| compound | symmetry | case | theory | CBM depth below vacuum [eV] |
|---|---|---|---|---|
| AlGa$_{2}$BAs$_{4}$(11-20) slab | R3m, no. 160 | 7.7 Å slab | LDA | 4.24 |
| CoBr2 | P-3m1 | sheet, 1 layer | r²SCAN | 5.13 |